Simulation summary

Task: estimate the r2SCAN with a full core hole result for an O atom (neighbours Ga at 2.00 Å (which has 5 O), Zn at 2.01 Å (4 O), In at 2.06 Å (4 O), Zn at 2.06 Å (4 O); 1.72 Å from the defect) at an O vacancy (charge +2; the missing O was bonded to 2 In and 2 Zn; nearest metals Zn at 2.2 Å, In at 2.2 Å, Zn at 2.6 Å, In at 2.6 Å and Ga at 3.3 Å) in amorphous In-Ga-Zn oxide (In:Ga:Zn = 5:1:6) (1 eV broadening, energy scale calibrated to ZnO's measured peak) (remark: not checked against measurements; a learned potential made the glass).
Answer: peak cross-section of the O K-edge absorption (1st of 2 peaks) 1.33 Mb and peak cross-section of the O K-edge absorption (2nd of 2 peaks) 0.40 Mb

Q: What does LAK with a full core hole on r2SCAN geometries give for an O atom (neighbours Ga at 1.85 Å (which has 4 O), Zn at 2.00 Å (3 O), In at 2.05 Å (5 O), Zn at 2.42 Å (6 O); 2.78 Å from the defect) at an O vacancy (charge 0; the missing O was bonded to 1 In and 2 Zn; nearest metals Zn at 1.7 Å, Zn at 1.8 Å, In at 1.8 Å, In at 3.2 Å and Ga at 3.5 Å) in a-In–Ga–Zn–O with cation ratio In:Ga:Zn = 3:1:2 (1 eV broadening, energies calibrated against the measured ZnO peak) (remark: not checked against measurements; a learned potential made the glass)?
A: The peak cross-section of the O K-edge absorption (1st of 5 peaks) is 1.07 Mb, the peak cross-section of the O K-edge absorption (2nd of 5 peaks) is 0.93 Mb, the peak cross-section of the O K-edge absorption (3rd of 5 peaks) is 0.61 Mb, the peak cross-section of the O K-edge absorption (4th of 5 peaks) is 0.62 Mb and the peak cross-section of the O K-edge absorption (5th of 5 peaks) is 0.35 Mb.

Task: estimate the r2SCAN with half a core hole result for an O atom (neighbours Ga at 1.91 Å (which has 4 O), Ga at 1.97 Å (5 O), In at 2.11 Å (5 O)) in In-Ga-O in the amorphous phase (In:Ga at. ratio 1:1) (defect-free quenched configuration #7, spectral broadening 1 eV, measured ZnO peak used as the energy calibration standard) (remark: not checked against measurements; a learned potential made the glass).
Answer: peak cross-section of the O K-edge absorption (1st of 4 peaks) 1.09 Mb, peak cross-section of the O K-edge absorption (2nd of 4 peaks) 0.78 Mb, peak cross-section of the O K-edge absorption (3rd of 4 peaks) 1.04 Mb and peak cross-section of the O K-edge absorption (4th of 4 peaks) 0.51 Mb

Task: estimate the LAK with a full core hole on r2SCAN geometries result for an O atom (of a hydroxyl; neighbours In at 2.20 Å (which has 6 O), In at 2.24 Å (5 O), In at 2.26 Å (5 O); H at 0.980 Å; 0.98 Å from the defect) at interstitial H (charge +1; as a hydroxyl; nearest metals Zn at 2.5 Å, Ga at 2.6 Å, In at 2.6 Å, In at 2.7 Å and In at 2.7 Å) in a-In–Ga–Zn–O with cation ratio In:Ga:Zn = 2:3:1 (1 eV broadening, energies calibrated against the measured ZnO peak) (remark: not checked against measurements; a learned potential made the glass).
Answer: peak cross-section of the O K-edge absorption (1st of 2 peaks) 1.08 Mb and peak cross-section of the O K-edge absorption (2nd of 2 peaks) 1.31 Mb

Task: estimate the LAK with a full core hole on r2SCAN geometries result for an O atom (of a hydroxyl; neighbours In at 2.25 Å (which has 5 O), In at 2.29 Å (6 O), In at 2.32 Å (6 O); H at 0.971 Å; 0.97 Å from the defect) at interstitial H (charge +1; as a hydroxyl; nearest metals Zn at 2.4 Å, In at 2.6 Å, Zn at 2.8 Å, In at 2.9 Å and In at 2.9 Å) in In-Zn-O in the amorphous phase (In:Zn at. ratio 2:1) (1 eV broadening, energies calibrated against the measured ZnO peak) (remark: not checked against measurements; a learned potential made the glass).
Answer: peak cross-section of the O K-edge absorption (1st of 3 peaks) 1.27 Mb, peak cross-section of the O K-edge absorption (2nd of 3 peaks) 1.02 Mb and peak cross-section of the O K-edge absorption (3rd of 3 peaks) 0.49 Mb

Q: What does LAK with a full core hole on r2SCAN geometries give for an O atom (neighbours In at 2.05 Å (which has 5 O), Zn at 2.16 Å (5 O), In at 2.18 Å (6 O), In at 2.22 Å (6 O)) in In-Zn-O in the amorphous phase (In:Zn at. ratio 1:1) (defect-free quenched configuration #6, spectral broadening 1 eV, measured ZnO peak used as the energy calibration standard) (remark: not checked against measurements; a learned potential made the glass)?
A: The peak cross-section of the O K-edge absorption (1st of 4 peaks) is 0.93 Mb, the peak cross-section of the O K-edge absorption (2nd of 4 peaks) is 0.78 Mb, the peak cross-section of the O K-edge absorption (3rd of 4 peaks) is 0.57 Mb and the peak cross-section of the O K-edge absorption (4th of 4 peaks) is 0.38 Mb.

Q: What does r2SCAN with a full core hole give for an O atom (neighbours Zn at 1.96 Å (which has 4 O), Zn at 1.98 Å (4 O), Zn at 1.99 Å (4 O), In at 2.09 Å (5 O)) in amorphous In-Zn oxide (In:Zn = 1:2) (defect-free, quenched sample 4, 1 eV broadening, energy scale calibrated to ZnO's measured peak) (remark: not checked against measurements; a learned potential made the glass)?
A: The peak cross-section of the O K-edge absorption (1st of 3 peaks) is 0.88 Mb, the peak cross-section of the O K-edge absorption (2nd of 3 peaks) is 0.98 Mb and the peak cross-section of the O K-edge absorption (3rd of 3 peaks) is 0.78 Mb.

Task: estimate the r2SCAN with a full core hole result for an O atom (neighbours Ga at 1.87 Å (which has 4 O), Ga at 1.89 Å (5 O), Ga at 2.14 Å (6 O)) in amorphous In-Ga-Zn oxide (In:Ga:Zn = 1:4:1) (defect-free, quenched sample 6, 1 eV broadening, energy scale calibrated to ZnO's measured peak) (remark: not checked against measurements; a learned potential made the glass).
Answer: peak cross-section of the O K-edge absorption (1st of 4 peaks) 1.09 Mb, peak cross-section of the O K-edge absorption (2nd of 4 peaks) 0.70 Mb, peak cross-section of the O K-edge absorption (3rd of 4 peaks) 0.71 Mb and peak cross-section of the O K-edge absorption (4th of 4 peaks) 0.40 Mb

Task: estimate the r2SCAN with a full core hole result for an O atom (neighbours Ga at 1.89 Å (which has 5 O), In at 2.07 Å (5 O), In at 2.13 Å (6 O)) in amorphous In-Ga-Zn oxide (In:Ga:Zn = 2:1:3) (defect-free, quenched sample 4, 1 eV broadening, energy scale calibrated to ZnO's measured peak) (remark: not checked against measurements; a learned potential made the glass).
Answer: peak cross-section of the O K-edge absorption (1st of 2 peaks) 1.10 Mb and peak cross-section of the O K-edge absorption (2nd of 2 peaks) 0.84 Mb

Q: What does r2SCAN with half a core hole give for an O atom (neighbours Zn at 1.94 Å (which has 4 O), Zn at 1.96 Å (4 O), Zn at 2.12 Å (4 O), Zn at 2.12 Å (4 O)) in amorphous Ga-Zn oxide (Ga:Zn = 1:2) (defect-free, quenched sample 1, 1 eV broadening, energy scale calibrated to ZnO's measured peak) (remark: not checked against measurements; a learned potential made the glass)?
A: The peak cross-section of the O K-edge absorption (1st of 3 peaks) is 1.17 Mb, the peak cross-section of the O K-edge absorption (2nd of 3 peaks) is 0.91 Mb and the peak cross-section of the O K-edge absorption (3rd of 3 peaks) is 0.54 Mb.

Task: estimate the r2SCAN with a full core hole result for an O atom (neighbours In at 2.09 Å (which has 5 O), In at 2.14 Å (6 O), In at 2.20 Å (6 O), In at 2.31 Å (6 O)) in amorphous In-Ga oxide (In:Ga = 3:1) (defect-free, quenched sample 8, 1 eV broadening, energy scale calibrated to ZnO's measured peak) (remark: not checked against measurements; a learned potential made the glass).
Answer: peak cross-section of the O K-edge absorption (1st of 2 peaks) 1.17 Mb and peak cross-section of the O K-edge absorption (2nd of 2 peaks) 0.91 Mb

Task: estimate the r2SCAN with half a core hole result for an O atom (neighbours Zn at 1.92 Å (which has 4 O), Zn at 1.96 Å (4 O), Zn at 1.96 Å (4 O), Zn at 2.00 Å (4 O)) in Ga-Zn-O in the amorphous phase (Ga:Zn at. ratio 1:5) (defect-free quenched configuration #7, spectral broadening 1 eV, measured ZnO peak used as the energy calibration standard) (remark: not checked against measurements; a learned potential made the glass).
Answer: peak cross-section of the O K-edge absorption (1st of 4 peaks) 0.85 Mb, peak cross-section of the O K-edge absorption (2nd of 4 peaks) 1.29 Mb, peak cross-section of the O K-edge absorption (3rd of 4 peaks) 0.60 Mb and peak cross-section of the O K-edge absorption (4th of 4 peaks) 0.55 Mb

Task: estimate the LAK with a full core hole on r2SCAN geometries result for the mean spectrum of 8 random O atoms in low-density amorphous InGaZnO₄ (4.75 g/cm³) (defect-free quenched configuration #7, spectral broadening 1 eV, measured ZnO peak used as the energy calibration standard) (remark: not checked against measurements; a learned potential made the glass).
Answer: peak cross-section of the O K-edge absorption (the only peak) 0.96 Mb

Q: What does LAK with a full core hole on r2SCAN geometries give for an O atom (neighbours Zn at 1.96 Å (which has 5 O), Zn at 1.98 Å (5 O), Ga at 2.00 Å (4 O), Zn at 2.02 Å (4 O)) in Ga-Zn-O in the amorphous phase (Ga:Zn at. ratio 2:1) (defect-free quenched configuration #2, spectral broadening 1 eV, measured ZnO peak used as the energy calibration standard) (remark: not checked against measurements; a learned potential made the glass)?
A: The peak cross-section of the O K-edge absorption (1st of 3 peaks) is 0.87 Mb, the peak cross-section of the O K-edge absorption (2nd of 3 peaks) is 0.83 Mb and the peak cross-section of the O K-edge absorption (3rd of 3 peaks) is 0.39 Mb.

Task: estimate the r2SCAN with half a core hole result for an O atom (neighbours Ga at 1.98 Å (which has 6 O), In at 2.12 Å (5 O), In at 2.12 Å (5 O), Ga at 2.34 Å (5 O)) in In-Ga-O in the amorphous phase (In:Ga at. ratio 1:2) (defect-free quenched configuration #2, spectral broadening 1 eV, measured ZnO peak used as the energy calibration standard) (remark: not checked against measurements; a learned potential made the glass).
Answer: peak cross-section of the O K-edge absorption (1st of 4 peaks) 0.76 Mb, peak cross-section of the O K-edge absorption (2nd of 4 peaks) 0.87 Mb, peak cross-section of the O K-edge absorption (3rd of 4 peaks) 0.66 Mb and peak cross-section of the O K-edge absorption (4th of 4 peaks) 1.01 Mb

Q: What does r2SCAN with a full core hole give for an O atom (neighbours Zn at 1.92 Å (which has 4 O), Zn at 1.97 Å (4 O), Zn at 2.01 Å (4 O), In at 2.29 Å (6 O)) in amorphous In-Ga-Zn oxide (In:Ga:Zn = 1:1:2) (defect-free, quenched sample 6, 1 eV broadening, energy scale calibrated to ZnO's measured peak) (remark: not checked against measurements; a learned potential made the glass)?
A: The peak cross-section of the O K-edge absorption (1st of 3 peaks) is 1.07 Mb, the peak cross-section of the O K-edge absorption (2nd of 3 peaks) is 0.69 Mb and the peak cross-section of the O K-edge absorption (3rd of 3 peaks) is 0.50 Mb.